First-principles data

r2SCAN+rVV10 run on hydrogenated amorphous silicon carbide (a-SiC:H, 42 at.% H, Si₄₀C₄₄H₆₀ cell), reaction Si-H + H2S → Si-SH + H2 of one molecule with one Si-H bond, at one 1.51 Å bond picked as typical, with the attacked Si bonded to 1 H and 3 C, and the leaving H to 1 Si, with the molecule beside it, before it reacts (remark: the glass is a bond-switching model) finished: distance between the attacked Si and the leaving H = 1.51 Å, Si–S distance (attacked atom to the molecule's S) = 4.94 Å, d(S_molecule–H_transferred) = 1.34 Å, distance between the leaving H and the transferred H = 4.84 Å